Simulation summary

| formula | space group | method | wavelength at the reflectance minimum [nm] | reflectivity at the dip [%] |
|---|---|---|---|---|
| tetragonal Ag4GeMg5 | P4/mmm, #123 | DFT (r2SCAN) | 660 | 75 |
| tetragonal B2Co2La | I4/mmm, #139 | DFT (r2SCAN) | 410 | 38 |
| tetragonal AlAu2LaSi | P4/nmm, #129 | DFT (r2SCAN) | 740 | 44 |
| monoclinic Al2Ba3Ge2 | C2/m, #12 | DFT (r2SCAN) | 700 | 37 |